Calculated properties

diamond cubic Si, Au_Si–S_Si, charge 0, spin 1/2, about Cs symmetry, nucleus: Si with 3 Si at 2.32 to 2.34 Å and 1 Au at 2.35 Å, 2.35 Å from the atom with the most spin / HSE06 (remark: the isotropic part lacks core polarization) / ²⁹Si isotropic hyperfine coupling constant: 23.3 MHz / ²⁹Si dipolar hyperfine coupling T (A∥ = a_iso + 2T): 0.66 MHz
β-Si3N4 (P63/m), Al on Si's site next to Ti on Si's site, charge 0, spin 1/2, about C1 symmetry, nucleus: Si with 4 N at 1.72 to 1.77 Å, 1.77 Å from the atom with the most spin, the higher in isotropic coupling's size of 2 such / r²SCAN on HSE06 geometries (remark: the isotropic part lacks core polarization) / ²⁹Si isotropic hyperfine coupling constant: 23.0 MHz / ²⁹Si dipolar hyperfine coupling T (A∥ = a_iso + 2T): 0.17 MHz
4H-SiC (P63mc), Tc on Si's site, 4H polytype, charge 0, spin 1/2, on the quasi-cubic site of Si, about C1 symmetry, nucleus: Si with 4 C at 1.88 to 1.89 Å, 3.09 Å from the atom with the most spin, mean of 2 alike / HSE06 (remark: the isotropic part lacks core polarization) / ²⁹Si isotropic hyperfine coupling constant: -41.0 MHz / ²⁹Si dipolar hyperfine coupling T (A∥ = a_iso + 2T): -3.17 MHz
sinoite (Si2N2O), Al_Si–B_Si, charge +1, spin 3/2, about C1 symmetry, nucleus: Si with 1 O at 1.60 Å and 3 N at 1.70 to 1.77 Å, 3.45 Å from the atom with the most spin / DD-PBE0 on HSE06 geometries (remark: the isotropic part lacks core polarization) / ²⁹Si isotropic hyperfine coupling constant: 9.45 MHz / ²⁹Si dipolar hyperfine coupling T (A∥ = a_iso + 2T): 0.20 MHz
ZrSiO4 (I41/amd), vacancy of Zr, charge -1, spin 1/2, about C1 symmetry, nucleus: Si with 4 O at 1.58 to 1.66 Å, 3.25 Å from the atom with the most spin / r²SCAN on HSE06 geometries (remark: this charge is never the stable one; the state is in doubt; the isotropic part lacks core polarization) / ²⁹Si isotropic hyperfine coupling constant: 2.02 MHz / ²⁹Si dipolar hyperfine coupling T (A∥ = a_iso + 2T): -0.31 MHz
hafnon (HfSiO4), P_Si–V_O, charge 0, spin 1/2, about Cs symmetry, nucleus: Si with 4 O at 1.62 to 1.63 Å, 3.59 Å from the atom with the most spin / DD-PBE0 on HSE06 geometries (remark: this charge is never the stable one; the isotropic part lacks core polarization) / ²⁹Si isotropic hyperfine coupling constant: -39.0 MHz / ²⁹Si dipolar hyperfine coupling T (A∥ = a_iso + 2T): -1.13 MHz